Cs2Mn(SO4)2·6H2O [P21/c] by r²SCAN+U => vibrational free energy at 50 K 169 meV atom⁻¹, vibrational free energy at 100 K 166 meV atom⁻¹, vibrational free energy at 200 K 156 meV atom⁻¹, vibrational free energy at 298 K 141 meV atom⁻¹, vibrational free energy at 600 K 68 meV atom⁻¹, vibrational free energy at 1000 K -72 meV atom⁻¹
Cd1 Zr2 [I4/mmm] by r2SCAN meta-GGA => vibrational free energy at 50 K 23 meV atom⁻¹, vibrational free energy at 100 K 17 meV atom⁻¹, vibrational free energy at 200 K -7 meV atom⁻¹, vibrational free energy at 298 K -42 meV atom⁻¹, vibrational free energy at 600 K -196 meV atom⁻¹, vibrational free energy at 1000 K -459 meV atom⁻¹
Li1 O6 Os1 Pr2 [P21/c] by r2SCAN meta-GGA => vibrational free energy at 50 K 61 meV atom⁻¹, vibrational free energy at 100 K 59 meV atom⁻¹, vibrational free energy at 200 K 49 meV atom⁻¹, vibrational free energy at 298 K 31 meV atom⁻¹, vibrational free energy at 600 K -60 meV atom⁻¹, vibrational free energy at 1000 K -238 meV atom⁻¹
BaZn2P2 [I4/mmm] by r2SCAN meta-GGA => vibrational free energy at 50 K 30 meV atom⁻¹, vibrational free energy at 100 K 25 meV atom⁻¹, vibrational free energy at 200 K 4 meV atom⁻¹, vibrational free energy at 298 K -28 meV atom⁻¹, vibrational free energy at 600 K -169 meV atom⁻¹, vibrational free energy at 1000 K -416 meV atom⁻¹